Simulation summary

The yttrium–nitrogen complex (Y_Al–N_i) in wurtzite aluminium nitride (P6_3mc, No. 186) (charge +1, spin 1, about C1 symmetry, nucleus: Y with 6 N at 2.14 to 2.64 Å, part of the defect, 2.31 Å from the atom with the most spin) was studied in hybrid DFT (HSE06) (remark: the isotropic part lacks core polarization), where its isotropic ⁸⁹Y hyperfine coupling a equals 6.76 MHz and its axial ⁸⁹Y hyperfine coupling b (A∥ = a + 2b) equals -2.19 MHz.

Within hybrid DFT (HSE06), the calcium–nitrogen complex (Ca_Y–N_O) in cubic yttrium(III) oxide (Ia-3, No. 206) (charge +2, spin 1, on the Y site with 6 O at a mean 2.28 Å, about C1 symmetry, nucleus: Y with 6 O at 2.13 to 2.62 Å, 3.37 Å from the atom with the most spin) (remark: the isotropic part lacks core polarization) is found to have an isotropic ⁸⁹Y hyperfine coupling a of -2.61 MHz and an axial ⁸⁹Y hyperfine coupling b (A∥ = a + 2b) of -0.56 MHz.

Within r2SCAN on HSE06 geometries, the yttrium–hydrogen complex (Y_Zr–H_i) in zircon-type ZrSiO4 (charge -1, spin 1/2, about C1 symmetry, nucleus: Y with 8 O at 2.22 to 2.50 Å, part of the defect, 3.74 Å from the atom with the most spin) (remark: hardly checked against measurements for such a metal; this charge is never the stable one; the isotropic part lacks core polarization) is found to have an isotropic ⁸⁹Y hyperfine coupling a of 0.15 MHz and an axial ⁸⁹Y hyperfine coupling b (A∥ = a + 2b) of -0.06 MHz.